Compound & Symmetry & Functional & Remark & Average first-shell bond length around the As site [Å] \\
\hline
As4S3Te3 & C2/m, monoclinic & PBE+D3(BJ) & doubtful: the result may have an error that comes from the set-up or the analysis & 2.669 \\